AgF<sub>4</sub>Sb [Cmmm] was studied in DFT (PBE), where its directionally averaged hole effective mass (harmonic mean) equals 1.023 mₑ.
Cd<sub>2</sub>MgS<sub>5</sub>Zn<sub>2</sub> [R3m] (at a pressure of 4 GPa) was studied in mBJ, where its directionally averaged hole effective mass (harmonic mean) equals 0.725 mₑ.
Within DFT (PBEsol), HfTiO4 [P21/m] (remark: doubtful) is found to have a directionally averaged hole effective mass (harmonic mean) of 1.575 mₑ.
Within GLLB-SC, TiSnS2Se2 [P3m1] is found to have a directionally averaged hole effective mass (harmonic mean) of 0.258 mₑ.
A two-dimensional (2D) nanosheet of Ge<sub>2</sub>SeSn<sub>2</sub>Te<sub>3</sub> (ε<sub>biax</sub> = +0.8% in plane) was studied in rev-vdW-DF2, where its directionally averaged hole effective mass (harmonic mean) equals 0.128 mₑ, its energy relative to the unstrained structure equals 0.847 meV per atom and its mean in-plane 2D stress (positive = tensile) equals 0.766 N/m.
Ba<sub>3</sub>O<sub>9</sub>SnTi<sub>2</sub> [P4/mmm] ((100) in-plane biaxial strain of +2.4%) was studied in r2SCAN meta-GGA (remark: doubtful), where its directionally averaged hole effective mass (harmonic mean) equals 1.295 mₑ.
Within GLLB-SC, BaAg2HfTe4 [Cmm2] (at 4 GPa) (remark: doubtful) is found to have a directionally averaged hole effective mass (harmonic mean) of 0.455 mₑ.
Within DFT (PBE), magnesium germanium phosphide (MgGeP<sub>2</sub>) [I-42d] is found to have a directionally averaged hole effective mass (harmonic mean) of 0.279 mₑ.
RbLiH2 [No. 123] was studied in WC, where its directionally averaged hole effective mass (harmonic mean) equals 0.672 mₑ.
InGaN2 [Cm] (+5.4% shear strain between [100] and [010]) was studied in DFT (PBEsol), where its directionally averaged hole effective mass (harmonic mean) equals 0.136 mₑ, its energy relative to the unstrained structure equals 8.126 meV per atom and its σ<sub>shear</sub> equals 3.615 GPa.
SnGeS2 [Cm] was studied in PW91 (remark: doubtful: the gap is so narrow that the bands may be inverted), where its directionally averaged hole effective mass (harmonic mean) equals 0.243 mₑ.
ZrSnS3Se [P3m1] (+1.5% biaxial strain in the (0001) plane) was studied in rev-vdW-DF2, where its directionally averaged hole effective mass (harmonic mean) equals 0.329 mₑ.
Within DFT (PBE), Cu<sub>7</sub>InO<sub>4</sub> [C2/m] ((001) in-plane biaxial strain of +1.2%) is found to have a directionally averaged hole effective mass (harmonic mean) of 1.395 mₑ.
Li8HfO6 [R-3] (+3.6% biaxial strain in the (0001) plane) was studied in r2SCAN meta-GGA, where its directionally averaged hole effective mass (harmonic mean) equals 1.312 mₑ.
Within PW91, AlGa<sub>5</sub>In<sub>2</sub>N<sub>8</sub> [P3m1] is found to have a directionally averaged hole effective mass (harmonic mean) of 0.563 mₑ.
BN<sub>3</sub>ScY [C2/m] was studied in optB88-vdW, where its directionally averaged hole effective mass (harmonic mean) equals 1.312 mₑ.
β-bismuth monoiodide was studied in r2SCAN+D3(BJ), where its directionally averaged hole effective mass (harmonic mean) equals 0.495 mₑ.
AlGaB2N4 [Amm2] (+2% uniaxial strain along [001]) was studied in DFT (PBEsol), where its directionally averaged hole effective mass (harmonic mean) equals 0.620 mₑ, its energy relative to the unstrained structure equals 4.179 meV per atom and its longitudinal stress in uniaxial tension (+) or compression (−) equals 8.428 GPa.
Within DFT (PBEsol), wurtzite cadmium sulphide ((11-20) in-plane biaxial strain of -2.4%) is found to have a directionally averaged hole effective mass (harmonic mean) of 0.336 mₑ, an energy relative to the unstrained structure of 7.226 meV per atom and an average in-plane stress (tensile positive) of -1.736 GPa. As measured, unstrained CdS (P63mc) has a hole mass of 0.8 m_e (density-of-states).
Within DFT (PBEsol), CdPb<sub>3</sub>Se<sub>2</sub>Te<sub>2</sub> [R3m] (applied [11-20]–[1-100] shear of +0.75%) is found to have a directionally averaged hole effective mass (harmonic mean) of 0.274 mₑ, an energy relative to the unstrained structure of 0.104 meV per atom and a σ<sub>shear</sub> of 0.153 GPa.
thallium hexachlorostannate (Tl<sub>2</sub>SnCl<sub>6</sub>) [Fm-3m] was studied in DFT (PBE) (remark: doubtful), where its directionally averaged hole effective mass (harmonic mean) equals 1.820 mₑ.
Within rSCAN, AlYIn2O6 [P3m1] (at 9 GPa) (remark: doubtful) is found to have a directionally averaged hole effective mass (harmonic mean) of 7.174 mₑ.
Within r2SCAN+D3(BJ), S<sub>2</sub>Se<sub>4</sub>Sn<sub>3</sub> [P3m1] is found to have a directionally averaged hole effective mass (harmonic mean) of 0.636 mₑ.
CdHgSTe [P2] was studied in DFT (PBE), where its directionally averaged hole effective mass (harmonic mean) equals 0.545 mₑ.
Within DFT (PBE), C<sub>2</sub>K<sub>2</sub>Pt [P-3m1] (applied [11-20]–[1-100] shear of +3.6%) (remark: doubtful) is found to have a directionally averaged hole effective mass (harmonic mean) of 0.488 mₑ.
CdGeO<sub>2</sub> [P4mm] was studied in r2SCAN+rVV10, where its directionally averaged hole effective mass (harmonic mean) equals 0.955 mₑ.
Within PBE+D3(BJ), Cs2AgGaCl6 [P-3m1] (+0.8% uniaxial strain along [0001]) (remark: doubtful) is found to have a directionally averaged hole effective mass (harmonic mean) of 4.277 mₑ.
Within DFT (PBEsol), GeSi<sub>3</sub> [Pmn2<sub>1</sub>] is found to have a directionally averaged hole effective mass (harmonic mean) of 0.186 mₑ.
alpha-gallium(III) oxide [R-3c] (uniaxially strained by -1% along [0001]) was studied in r2SCAN meta-GGA, where its directionally averaged hole effective mass (harmonic mean) equals 1.419 mₑ, its energy relative to the unstrained structure equals 0.998 meV per atom and its longitudinal stress in uniaxial tension (+) or compression (−) equals -3.109 GPa.
AlIn<sub>5</sub>P<sub>6</sub> [Cm] (uniaxially strained by -1% along [001]) was studied in PBE+D3, where its directionally averaged hole effective mass (harmonic mean) equals 0.180 mₑ.
Within DFT (PBE), CdS<sub>2</sub>Zn [Ima2] ((100) in-plane biaxial strain of -1.5%) is found to have a directionally averaged hole effective mass (harmonic mean) of 0.374 mₑ, an energy relative to the unstrained structure of 3.760 meV per atom and an average in-plane stress (tensile positive) of -1.577 GPa.
Within DFT-LDA, Si2GeO6 [C222] (at 20 GPa) is found to have a directionally averaged hole effective mass (harmonic mean) of 1.433 mₑ.